Computed values

Sr2Ag2In in C2/c, (100) surface, 20.5 Å film; HSE06; WF 2.4 eV
V₂Se in P4/nmm, 2D sheet, 2 monolayers; rVV10; WF 4.2 eV
Sc4C2F3 in P-3m1, sheet, 1 layer; r2SCAN+D3(BJ); WF 3.7 eV
LaRhSiN in P4/nmm, (100) face, 7.9 Å thick film; r2SCAN+SOC; WF 3.2 eV
Hf₆GeAs₂ in P6̄2m, (101̄0) face, 12.4 Å thick film; r²SCAN; WF 3.9 eV
TiW₃ in R3̄m, (0001) face, 3.7 Å thick film; r2SCAN+rVV10+SOC; WF 3.7 eV
BaAuGe in P-6m2, (11-20) surface, 8.9 Å film; PBEsol; WF 3.2 eV
Sr₃Ca₄, (101)-oriented slab, t_film ≈ 9 Å, surface ∥ parent {710}_cubic; PBEsol; WF 2.7 eV
ScHfIrCo in F4̄3m, (110) face, 4.5 Å thick film; PBEsol; WF 3.9 eV
Zr₃Se₄ in C2/m, (110) face, 10.4 Å thick film; PBEsol; WF 4.3 eV
SrAuP in I4₁md, (100) face, 10.7 Å thick film; r²SCAN; WF 3.2 eV
Pd3Ni in I4/mmm, (100) surface, 7.6 Å film; PBEsol; WF 5.1 eV
SrAgVTe₃ in P2₁/m, (100) face, 7.6 Å thick film; r2SCAN+rVV10; WF 4.8 eV
SrZn in Pnma, (001) face, 9.3 Å thick film; optB88-vdW; WF 2.8 eV
MgZrSn in P4/nmm, (001) face, 7.8 Å thick film; HSE12; WF 4.3 eV
CoPt₃Ni₃, (010)-oriented slab, slab thickness of about 7 Å, indexed in the ordered cell, Pt atoms nearest the surface replaced with Pd; r²SCAN; WF 4.9 eV